DFT results

As vacancy near the interface of In0.5Ga0.5As strained in-plane to the InP(001) lattice, 0.8 Å into the In0.5Ga0.5As from interface 1 / TASK (remark: one site in one model; shallow levels aren't counted) / energetically favoured charge state with EF at the top of the In0.5Ga0.5As valence band: 1 e / q(EF = E_CBM), In0.5Ga0.5As: -1 e